## Ga$_{2}$MgH$_{2}$F$_{6}$ (P-3m1, trigonal)
r2SCAN+rVV10 results
ab-plane hole mass: 15 m_0
hole eff. mass (c direction): 5.6 m_0

## LaSe$_{2}$ (P4bm, tetragonal)
r2SCAN+rVV10 shifted to the HSE06 gap results
n(0): 3.34
electronic part of the relative permittivity (ε$_{el}$): 11.1
real refractive index (589 nm): 2.88
birefringence in the long-wavelength limit: 0.785
birefringence at a wavelength of 589 nm: 0.071
E$_{onset}$ (direct absorption, α = 1/μm): 1.48 eV

## Ti$_{2}$Cs$_{3}$Br$_{9}$ (Cmc2$_{1}$, orthorhombic)
r2SCAN+U+rVV10 shifted to the HSE06 gap results
index of refraction along a at a wavelength of 589 nm: 1.97
refractive index at 589 nm for light polarized along b: 1.94
c-axis refractive index at 589 nm: 1.98

## TaLaN$_{2}$ (Pnma, orthorhombic)
r²SCAN results
2p-projected electron count per N site in the occupied bands: 4.0
E$_{F}$-referenced center of mass of the occupied N 2p partial DOS: -4.63 eV